1. B8 Cu4 Ti5 (Immm): r2SCAN, Reuss's bound at 300 K Reuss bulk modulus at 300 K by r2SCAN 201.4 GPa